First-principles data

Q: What does HSE06 give for Be<sub>B</sub> in h-boron nitride (at the measured lattice, charge 0, spin 1/2, about C2v symmetry, nucleus: B with 3 N at 1.41 to 1.47 Å, 3.95 Å from the atom with the most spin, mean of 2 alike) (remark: in a test radical the isotropic part was over 25% off the all-electron value)?
A: The isotropic component of the boron-11 hyperfine interaction is -4.29 MHz and the ¹¹B anisotropic hyperfine constant b (A∥ = a + 2b) is -0.79 MHz.